Task: estimate the HSE06 result for BaAlSiH(11-20) surface (space group P3m1, no. 156) (BaAlSiH-terminated, with BaAlSiH beneath, from the bulk band edges).
Answer: electron affinity 2.84 eV

Task: estimate the r2SCAN result for the (310) surface of Zn2AlO2N (space group Cmc21) (ending in ZnO over ZnAlON, from the bulk band edges).
Answer: electron affinity 4.06 eV

Q: What does HSE06 give for ordered CaSe0.5S0.5(10-14) surface (space group R-3m, no. 166) (Ca2SeS-terminated, with Ca2SeS beneath, from the bulk band edges)?
A: The electron affinity is 2.13 eV.

Q: What does HSE06 give for BaLaBS4(110) surface (space group P21/m, no. 11) (B-terminated, with a half-occupied layer of S and S beneath, from the bulk band edges)?
A: The electron affinity is 3.35 eV.

Task: estimate the r2SCAN+rVV10 result for the (20-1) facet of Bi3InSn2Se8 (bismuth indium tin selenide) (space group C2/m, no. 12) (terminated by a half-occupied layer of Bi, with Sn beneath, from the bulk band edges).
Answer: electron affinity 4.20 eV

Q: What does HSE06 give for the (201) surface of CuO (space group P42/mmc) (ending in O over Cu, from the bulk band edges)?
A: The electron affinity is 4.47 eV.

Q: What does r2SCAN+rVV10 give for the (210) surface of rock-salt PbSe (space group Fm-3m) (ending in PbSe over PbSe, from the bulk band edges)?
A: The electron affinity is 3.95 eV.
Experiment gives PbSe (Fm-3m) an electron affinity of 4.2 eV.

Task: estimate the HSE06 result for InSbSe3(001) surface (space group Pnma, no. 62) (Se-terminated, with Sb beneath, from the bulk band edges).
Answer: electron affinity 4.37 eV

Task: estimate the HSE06 result for the (001) surface of Pb2(SO4)F2 (space group C2/c) (ending in Pb over O, from the bulk band edges).
Answer: electron affinity 1.30 eV

Task: estimate the r2SCAN+rVV10 result for ordered Mg0.25Cd0.75S(110) surface (space group P-43m, no. 215) (MgCdS2-terminated, with Cd2S2 beneath, from the bulk band edges).
Answer: electron affinity 4.32 eV

Task: estimate the r2SCAN+rVV10 result for ordered Cd0.5Zn0.5Te(100) surface (space group P-4m2, no. 115) (ZnTe-terminated, with CdTe beneath, from the bulk band edges).
Answer: electron affinity 4.06 eV

Task: estimate the r2SCAN result for the (110) facet of Sc-Rh-Zn compound ScRhZn4 (space group F-43m, no. 216) (terminated by a half-occupied layer of Zn, with ScRhZn2 beneath, from the bulk band edges).
Answer: electron affinity 3.43 eV

Q: What does r2SCAN+rVV10 give for the (102) surface of ZnBeTe2 (space group I-42d) (ending in Te over Zn2Be2Te2, from the bulk band edges)?
A: The electron affinity is 3.09 eV.

Task: estimate the HSE06 result for ordered ZnSe0.5S0.5(100) surface (space group P-4m2, no. 115) (ZnS-terminated, with ZnSe beneath, from the bulk band edges).
Answer: electron affinity 3.60 eV

Q: What does r2SCAN give for the (110) facet of Gd3Y13O24 (gadolinium yttrium oxide) (space group C2, no. 5) (Y-terminated, with GdY2O6 beneath, from the bulk band edges)?
A: The electron affinity is 0.55 eV.

Q: What does r2SCAN give for the (011) surface of SrRh2O4 (space group Pmmn) (ending in half a plane of Rh over 2 O and Sr, from the bulk band edges)?
A: The electron affinity is 2.86 eV.

Q: What does HSE06 give for the (0001) facet of barium fluorapatite (Ba5(PO4)3F) (terminated by a half-occupied layer of Ba, with 3 O beneath, from the bulk band edges)?
A: The electron affinity is -0.87 eV.

Task: estimate the r2SCAN+rVV10 result for AuSeO3(001) surface (space group P-1, no. 2) (terminated by a half-occupied layer of Au, with O beneath, from the bulk band edges).
Answer: electron affinity 5.46 eV

Q: What does r2SCAN+rVV10 give for the (010) facet of BGSe (BaGa4Se7) (space group Pc, no. 7) (terminated by a half-occupied layer of Se, with BaGaSe beneath, from the bulk band edges)?
A: The electron affinity is 4.04 eV.

Task: estimate the HSE06 result for the (11-1) facet of Ba3IrO6 (barium iridium oxide) (space group C2/m, no. 12) (O-terminated, with Ba beneath, from the bulk band edges).
Answer: electron affinity 2.51 eV

Q: What does r2SCAN give for X1-lanthanum oxyorthosilicate(10-2) surface (O-terminated, with O and O beneath, from the bulk band edges)?
A: The electron affinity is 1.67 eV.

Q: What does HSE06 give for the (011) facet of SrIn2Se4 (strontium indium selenide) (space group Fddd, no. 70) (terminated by 4 Se, with In, In and Sr beneath, from the bulk band edges)?
A: The electron affinity is 3.97 eV.

Task: estimate the r2SCAN result for the (001) surface of parawollastonite (CaSiO3) (space group P21/c) (ending in O over Ca and SiO, from the bulk band edges).
Answer: electron affinity 0.95 eV

Task: estimate the r2SCAN result for the (110) surface of CuNbO3 (space group C2/m) (ending in O over O and Cu, from the bulk band edges).
Answer: electron affinity 4.57 eV